1. Co(tmeda)Cl<sub>2</sub>/B<sub>2</sub>H<sub>6</sub> thermal ALD of Co on Co(0001), doses: 10 Pa for 2 s then 100 Pa for 10 s, with 5 s purges, tmeda: tetramethylethylenediamine: a mean-field microkinetic model on r2SCAN+rVV10//rev-vdW-DF2 (worse than guessing on published processes) (remark: this model missed its lab check; the model has no sink for the precursor's carbon, so any that stays limits growth; saturation is unsure, as dense layers rebuild the surface; no growth of Co, with solid B13C2 favoured; that may be false, as this functional puts deposition too far uphill) net areal density of Co atoms added per cycle at 200 °C 0.068 atoms/nm²
2. thermal CoSi<sub>2</sub> ALD (substrate: Co/Si-terminated CoSi<sub>2</sub>(110), pulse order: Co(TMEDA)Cl<sub>2</sub>, SiH<sub>4</sub>, H<sub>2</sub>), doses: 10 Pa for 2 s then 100 Pa for 10 s then 100 Pa for 10 s, with 5 s purges, tmeda: tetramethylethylenediamine: a mean-field microkinetic model on optB88-vdW//rev-vdW-DF2 (worse than guessing on published processes) (remark: this model missed its lab check; growth from the precursor alone may be false; the model has no sink for the precursor's carbon, so any that stays limits growth; some by-products' volatility is assumed; saturation is unsure, as dense layers rebuild the surface; self-limited growth, with solid Si3N4 favoured) net areal density of Co atoms added per cycle at 100 °C 1.9 atoms/nm², net areal density of Si atoms added per cycle at 100 °C 3.8 atoms/nm²